Computed values

Formula & Space group & Functional & Result \\
\hline
ordered Ti₀.₅Zr₀.₅TaGe & I4mm & r2SCAN meta-GGA & volumetric mass density 9.987 g/cm3; mean nearest-neighbour distance 2.723 Å; unit-cell parameter a 3.838 Å; lattice constant c 14.59 Å; mean bond length at the Ti site for 5-fold coordination 2.761 Å \\
MnCuNaSe₂ & P3m1 & HSE06 hybrid DFT & volumetric mass density 4.621 g/cm3; mean nearest-neighbour distance 2.607 Å; unit-cell parameter a 4.150 Å; lattice constant c 7.213 Å; mean bond length at the Se site for 4-fold coordination 2.561 Å \\